RuCl(CO) on the Al/Ru-terminated (110) surface of RuAl by rev-vdW-DF2 -> Ru-C bond length of the adsorbed species 1.96 Å, C-O bond length of the adsorbed species 1.25 Å, Ru-Cl bond length of the adsorbed species 2.35 Å